DFT results

Within HSEsol, Al2C2CrZr3 (space group P3m1) is found to have a net magnetization of 0.27 Bohr magnetons per atom.